## N-doped Si (Fd-3m, 2.3×10²⁰ cm⁻³, 0.463 at.% substitutional N), without spin-orbit coupling, r2SCAN cell size and shape kept as before doping, periodically spaced neutral dopants, local point group 3m
LAK on r2SCAN geometries results
remark: not checked against measurements
computed undoped host band gap: 1.137 eV

## GaP (space group F-43m) doped with 3.9×10²⁰ cm⁻³ Te occupying 1.56% of the P sublattice, periodic charge-neutral doping, pristine r2SCAN lattice constants, SOC not included
r2SCAN results
remark: not checked against measurements
computed undoped host band gap: 1.851 eV

## SiGe (space group F-43m) doped with 3.7×10²⁰ cm⁻³ Se occupying 1.56% of the Ge sublattice, ordered alloy, periodically repeated neutral dopants, lattice constants fixed at the undoped r2SCAN values, no SOC
HSE06 on r2SCAN geometries results
remark: not checked against measurements
computed undoped host band gap: 1.092 eV

## cubic SrTiO3 (Pm-3m) with Mo on 12.5% of the Ti sites (2.1×10²¹ cm⁻³), periodic array of neutral dopants, at the undoped r2SCAN lattice, no spin-orbit coupling
r2SCAN results
remark: not checked against measurements
computed undoped host band gap: 2.279 eV